DFT results

| formula | space group | case | method | result |
|---|---|---|---|---|
| LaSc₃N₄ | Cmmm | neutral vacancy on the N sublattice (next to 2 La and 4 Sc), 32-atom cell | DFT (PBE) | mean radial displacement of the defect's first coordination shell (positive outward) 0.113 Å; greatest distance moved by any host atom 0.255 Å |
| Nb2S3Te | Pmn21 | neutral H interstitial, 24-atom cell | DFT (r2SCAN) | near-Fermi-level density of states (DOS, window half-width ≈ 0.4 eV) 0.550 states/eV per atom |